With r²SCAN+rVV10, we obtain for the (201) surface of Cs2Cd6Te7 in P42nm (remark: perhaps lowered by a distortion) a surface energy γ of 0.36 J/m2.
With r²SCAN, we obtain for a (100) slab of triclinic Al3AsCa12Ga8N36Si12 in P1, #1 a surface energy γ of 1.71 J/m2.
Calculations on a (010) slab of orthorhombic Al2LaO6Y in Pmc2_1, #26 with r²SCAN yield a surface energy γ of 1.57 J/m2.
Calculations on a (100) slab of monoclinic O13Sn3Ta2Zn2 in P2_1/c, #14 with r²SCAN yield a surface energy γ of 0.80 J/m2.
Calculations on a (11-20) slab of hexagonal Hf2ReV3 in P6_3/mmc, #194 with r²SCAN yield a surface energy γ of 2.67 J/m2.
With r²SCAN, we obtain for the (100) surface of VNi12CuZn2 in P4/mmm a surface energy γ of 2.23 J/m2.
Calculations on a (011) slab of monoclinic O6W2Zr in P2_1/c, #14 with r²SCAN yield a surface energy γ of 2.01 J/m2.
With r²SCAN+D4, we obtain for a (10-1) slab of monoclinic CdH6N2O6P2 in P2_1, #4 a surface energy γ of 0.63 J/m2.
With r²SCAN+rVV10, we obtain for a (111) slab of tetragonal Cs3OSb in P-4m2, #115 a surface energy γ of 0.21 J/m2.
With r²SCAN+D4, we obtain for a (211) slab of tetragonal HgK2O2 in I4/mmm, #139 a surface energy γ of 0.36 J/m2.
With r²SCAN, we obtain for the (100) surface of BeGe20Si10N40 in Pm (remark: may be polar) a surface energy γ of 2.25 J/m2.
Calculations on a (10-11) slab of AlB2-type B2Ti in P6/mmm, #191 with GGA-PBEsol yield a surface energy γ of 3.50 J/m2.